Computed values

r2SCAN meta-GGA predicts that IrRu₂V₅ (I4/mmm, #139) has an electric field gradient (EFG) Vzz at ruthenium nuclei of -0.48 ×10²¹ V/m², a Ru-site field-gradient asymmetry parameter of 0.00, an absolute value of eQV_zz/h at the ruthenium nucleus of 5.33 MHz and a highest Ru NQR frequency of 1.60 MHz.